Calculated properties

- α-Al2O3 in No. 167: r²SCAN+U density 3.99 g/cm³; vs experimental value: density 3.98 g/cm³ (corundum)
- PaN2 in No. 12: PBEsol density 11.09 g/cm³